| formula | system | measured | theory | remark | result |
|---|---|---|---|---|---|
| Pd | 2 GPa | Pd (fcc, Fm-3m) at ambient pressure: resistivity = 10.2 μΩ cm (298 K) | PBEsol | - | room-temperature resistivity 7.9 μΩ-cm |
| alpha-Mg | 1 GPa | Mg (hcp, P63/mmc) at ambient pressure: highest zone-centre phonon = 7.23 THz (290 K, Γ3+ mode, from force-constant fit to measured phonon data) | LDA | without LO-TO splitting | highest-frequency Γ mode without LO–TO splitting 271 cm^-1 |